At the Boltzmann equation in PET-MAD, on a structure that the potential relaxed and DFT didn't level, tetragonal Sn2Ge (P43212) (temperature: 600) shows a direction-averaged lattice thermal conductivity at 600 K from the phonon BTE with a machine-learning interatomic potential of 2.43 W m-1 K-1, a BTE-calculated κ_latt in the direction of easiest heat flow at 600 K (ML interatomic potential) of 2.72 W m-1 K-1, a lowest directional lattice thermal conductivity at 600 K from the Boltzmann transport equation with a machine-learning interatomic potential of 1.86 W m-1 K-1, a max-to-min anisotropy ratio of the phonon thermal conductivity at 600 K from BTE calculations with a machine-learned force field of 1.46, a direction-averaged LTC in the isotopically pure limit at 600 K (MLP-based phonon BTE) of 2.45 W m-1 K-1 and a MLIP-predicted mean relative line width of the phonon modes at 600 K from the Peierls-Boltzmann equation of 3.20 %.
At the Boltzmann equation in PET-MAD, on a structure that the potential relaxed and DFT didn't level, YAG (Y3Al5O12) (temperature: 600) shows a direction-averaged lattice thermal conductivity at 600 K from the phonon BTE with a machine-learning interatomic potential of 5.19 W m-1 K-1, a BTE-calculated κ_latt in the direction of easiest heat flow at 600 K (ML interatomic potential) of 5.19 W m-1 K-1, a lowest directional lattice thermal conductivity at 600 K from the Boltzmann transport equation with a machine-learning interatomic potential of 5.19 W m-1 K-1, a max-to-min anisotropy ratio of the phonon thermal conductivity at 600 K from BTE calculations with a machine-learned force field of 1.00, a direction-averaged LTC in the isotopically pure limit at 600 K (MLP-based phonon BTE) of 5.19 W m-1 K-1 and a MLIP-predicted mean relative line width of the phonon modes at 600 K from the Peierls-Boltzmann equation of 2.76 %.